HSE run on Hf1 N4 Sc1 Zr2 [P2/m, No. 10], neutral Hf antisite on the Sc site, 32-atom cell finished: electronic density of states near the Fermi level (within about 0.4 eV) = 0.242 states/eV per atom
r²SCAN run on Ti2PdIn [P4/mmm], neutral C interstitial, 32-atom cell (remark: doubtful: the average over energy may be far from the value at the Fermi level itself, and can even change the other way) finished: electronic density of states near the Fermi level (within about 0.4 eV) = 1.030 states/eV per atom
GGA-PBEsol run on CaPd2Sn [P63/mmc], neutral Ca interstitial, 32-atom cell finished: electronic density of states near the Fermi level (within about 0.4 eV) = 0.460 states/eV per atom
GGA-PBEsol run on Hf4Zr3C3N4 [Cm], B substituting for C (site 2 of 3), 1 in 9 finished: electronic density of states near the Fermi level (within about 0.4 eV) = 0.241 states/eV per atom
r2SCAN+SOC run on Ti4WIn3 [P4/mmm], neutral W vacancy, 32-atom cell finished: electronic density of states near the Fermi level (within about 0.4 eV) = 0.772 states/eV per atom
HISS run on In5S7 [C2/m], Se substituting for S (site 3 of 4), 1 in 21 finished: electronic density of states near the Fermi level (within about 0.4 eV) = 0.104 states/eV per atom
HSE run on Pd7 Ta1 [C2/m, No. 12], Au-for-Pd substitution (next to 8 Pd and 4 Ta), 1 in 28 finished: electronic density of states near the Fermi level (within about 0.4 eV) = 0.313 states/eV per atom
MS1 run on Ni3 Pd1 Pt1 [Pm, No. 6] finished: electronic density of states near the Fermi level (within about 0.4 eV) = 0.608 states/eV per atom, spin polarisation in the vicinity of the Fermi level = -38.82 %, max. atomic spin moment ms = 1.111 μ_B
HSE run on Rh1 Si3 Y2 [P63/mmc, No. 194], Hf-for-Y substitution (next to 12 Si), 1 in 8 finished: electronic density of states near the Fermi level (within about 0.4 eV) = 0.229 states/eV per atom
N12 run on Ba2 Ga3 Pb1 Pt2 [P1, No. 1] finished: electronic density of states near the Fermi level (within about 0.4 eV) = 0.539 states/eV per atom
GGA-PBEsol run on LaPdGa [P-6m2], neutral H interstitial, 36-atom cell finished: electronic density of states near the Fermi level (within about 0.4 eV) = 0.745 states/eV per atom
DFT-LDA run on Y2IrRh [Fm-3m], Ni substituting for Ir, 1 in 8 finished: electronic density of states near the Fermi level (within about 0.4 eV) = 0.444 states/eV per atom
r2SCAN+SOC run on Rh1 Te2 Y6 [P31m, No. 157], neutral Y antisite on the Te site, 27-atom cell finished: electronic density of states near the Fermi level (within about 0.4 eV) = 0.903 states/eV per atom
r²SCAN run on L12 Fe3Pt, Ir-for-Pt substitution, 1 in 8 finished: electronic density of states near the Fermi level (within about 0.4 eV) = 0.848 states/eV per atom, spin polarisation in the vicinity of the Fermi level = -74.23 %, total magnetic moment per cell = 75.18 μ_B, max. atomic spin moment ms = 3.110 μ_B
r2SCAN+SOC run on Cu1 Ru2 Zn9 [P4/mmm, No. 123], neutral Zn antisite on the Cu site, 48-atom cell finished: electronic density of states near the Fermi level (within about 0.4 eV) = 0.384 states/eV per atom
r2SCAN+rVV10 run on FeNi3B2 [Fmm2] finished: electronic density of states near the Fermi level (within about 0.4 eV) = 0.674 states/eV per atom, spin polarisation in the vicinity of the Fermi level = -39.29 %, max. atomic spin moment ms = 2.496 μ_B
SOGGA run on TiNb3MoNi [I4/mmm] finished: electronic density of states near the Fermi level (within about 0.4 eV) = 0.964 states/eV per atom
DFT-LDA run on Sr2Ir4InSb3 [P-4m2], neutral Sb vacancy (5-fold site), 40-atom cell finished: electronic density of states near the Fermi level (within about 0.4 eV) = 0.560 states/eV per atom
HSE run on La1 Ni10 Sc1 [Pmmm, No. 47], neutral La antisite on the Ni site (site 1 of 5), 24-atom cell finished: electronic density of states near the Fermi level (within about 0.4 eV) = 0.326 states/eV per atom, spin polarisation in the vicinity of the Fermi level = -4.64 %, total magnetic moment per cell = 5.914 μ_B, max. atomic spin moment ms = 0.765 μ_B
GGA-PBEsol run on Ti5InBi2 [I4/mcm] finished: electronic density of states near the Fermi level (within about 0.4 eV) = 1.031 states/eV per atom, arithmetic mean of the Voigt and Reuss shear moduli = 53.79 GPa, E_VRH = 139.3 GPa, C11 = 208.7 GPa, C12 = 94.15 GPa, C13 = 56.76 GPa
HSE03 run on LaRu [P63/mmc], neutral C interstitial, 32-atom cell (remark: doubtful) finished: electronic density of states near the Fermi level (within about 0.4 eV) = 0.463 states/eV per atom
r²SCAN run on Pd1 Rh2 Ru1 [P4/mmm, No. 123], Co-for-Ru substitution, 1 in 8 finished: electronic density of states near the Fermi level (within about 0.4 eV) = 1.133 states/eV per atom, spin polarisation in the vicinity of the Fermi level = -1.30 %, max. atomic spin moment ms = 2.101 μ_B
r2SCAN+SOC run on Al1 Hf2 N1 [R-3m, No. 166] finished: electronic density of states near the Fermi level (within about 0.4 eV) = 0.332 states/eV per atom
DFT-LDA run on Ti4Ir7Si6 [Im-3m], V substituting for Ti, 1 in 8 finished: electronic density of states near the Fermi level (within about 0.4 eV) = 0.598 states/eV per atom, spin polarisation in the vicinity of the Fermi level = 13.93 %, total magnetic moment per cell = 1.751 μ_B, max. atomic spin moment ms = 1.643 μ_B
GGA-PBEsol run on Hf3 Ru2 Ta1 [P4/mmm, No. 123], Na-for-Hf substitution (13-fold site), 1 in 12 finished: electronic density of states near the Fermi level (within about 0.4 eV) = 0.634 states/eV per atom
GGA-PBEsol run on Ni3 Pt1 Si8 [Pm-3m, No. 221] finished: electronic density of states near the Fermi level (within about 0.4 eV) = 0.286 states/eV per atom, highest Gamma-point phonon wavenumber of the calculated cell = 433.9 cm^-1, ΔH_mix relative to NiSi2 (Fm-3m) and PtSi2 (Fm-3m) = 18.55 meV per atom
GGA-PBEsol run on Ti3ZnN [P63/mmc] finished: electronic density of states near the Fermi level (within about 0.4 eV) = 0.496 states/eV per atom
GGA-PBEsol run on cupric molybdate-III [P-1, No. 2], Al-for-Cu substitution, 1 in 4 (remark: not the ground state) finished: electronic density of states near the Fermi level (within about 0.4 eV) = 0.254 states/eV per atom, spin polarisation in the vicinity of the Fermi level = -56.84 %, total magnetic moment per cell = 2 μ_B, max. atomic spin moment ms = 0.459 μ_B
SCAN+rVV10 run on Mg1 Ni3 [P-4m2, No. 115] finished: electronic density of states near the Fermi level (within about 0.4 eV) = 1.090 states/eV per atom
HSE run on Ga1 Rh4 Sc2 Zn1 [P4/mmm, No. 123], neutral Sc antisite on the Ga site, 32-atom cell finished: electronic density of states near the Fermi level (within about 0.4 eV) = 0.243 states/eV per atom
HSE run on Al1 In1 P1 Sb1 [P3m1, No. 156], neutral P antisite on the Sb site, 36-atom cell finished: electronic density of states near the Fermi level (within about 0.4 eV) = 0.024 states/eV per atom
r²SCAN run on Ca1 Pd2 Sb1 [Pnma, No. 62] finished: electronic density of states near the Fermi level (within about 0.4 eV) = 0.307 states/eV per atom